crystal & symmetry & method & Voigt-Reuss-Hill Poisson ratio ν$_{VRH}$ & aggregate compressional wave velocity V$_P$ [km/s] & transverse wave speed c$_T$ in a polycrystalline solid [km/s] & θ$_D$^el [K] \\
\hline
LiCo$_2$Si & Fm$\bar{3}$m & r²SCAN & 0.214 & 7.627 & 4.599 & 705.4 \\